* MgZnO2 (Pmma), +1% biaxial strain in the (100) plane: PBE+D3(BJ) wavenumber of the lowest-lying optical phonon at the Brillouin zone centre (negative if imaginary) 74.39 1/cm, average ε∞ 3.769